Simulation summary

SnCSi (11-20) surface (P3m1), d_slab = 7.3 Å / SevenNet-0 (machine-learned potential) / surface energy γ 1.0 J/m^2
GeSi3 (100) surface (C2/m), H-capped slab of thickness 12.7 Å / HSE06@PBE / calculated E_gap 1.4 eV
AlInGa2S6 (R3) / PBE / effective mass of electrons 0.09 mₑ
Se2S (C2) / LDA (remark: doubtful) / direction-averaged hole mass m_h (harmonic mean) 0.215 mₑ
SnPb2Ge3 (100) surface (I-4m2), d_slab = 6.7 Å / PBE / DOS near E_F (about ±0.2 eV) 0.395 states/eV per atom
zinc-blende CdSe (F-43m), (110) surface, 12.9 Å film / HSE06@PBE / ionization potential 6.2 eV; vs expt.: CdSe (wurtzite, P63mc): ionisation energy = 6.62 eV ((110) face, photothreshold)
Cd2Zn2TeSe3 (R3m) / Stillinger-Weber (force field) / mean atomic volume 26 Å³ per atom
Ag2NiSn (P4/nmm) / SevenNet-0 (machine-learned potential) (remark: doubtful: it relaxed to a cell whose proportions differ from the given one's by over 8%) / lowest Γ-point phonon frequency excluding acoustic modes (imaginary reported as negative) 32.72 cm-1
YSc3AlN5 (Imm2) / SevenNet-l3i5+D3(BJ) (machine-learned potential) / highest Gamma-point phonon wavenumber of the calculated cell 686.5 cm-1
ZrO2 (zirconia), (010) slab, approximately 8 Å thick, with Hf on the outermost Zr sites / LDA / ionization potential 4.0 eV
wurtzite SiGe (P63mc), (11-20) surface, 11.9 Å film, hydrogen-capped / MS2 (remark: doubtful: it includes the strain energy of another functional's geometry) / γ (relative to bulk and molecular H2) 0.146 J/m^2
Ni2Ga3 (P-3m1), (0001) surface, 9.9 Å film / PBE / surface energy γ 1.3 J/m^2
Sc2GaN3 (Cmc21) / PBEsol / mean atomic volume 12 Å³ per atom
TiWTa4Al18 (Cmmm), neutral Al-site vacancy (V_Al) (next to 8 Al, 2 Ta, 1 Ti and 1 W), 48-atom supercell / PBEsol / mean radial shift ⟨Δr⟩ of the defect's first neighbours (negative if inward) -0.058 angstrom / displacement d_max of the most displaced host atom 0.155 angstrom
Ga4PN2As (Amm2) / PBEsol / average distance d_avg from N to the 4 nearest atoms 2.045 angstrom
GeSi4 (R3m), neutral Si vacancy (site 7 of 8), 30-atom cell, Ge-rich / rev-vdW-DF2 (remark: doubtful: it includes the strain energy of another functional's geometry) / energy of formation 3.4 eV